DFT results

chalcopyrite-type zinc silicon phosphide was studied in r²SCAN+rVV10, where its volume equals 19 Å³/atom.

In₃Li₃Pd₂Pt₂SnTi₄ (Cm, No. 8) was studied in HSE, where its calculated least direct gap equals 1.04 eV.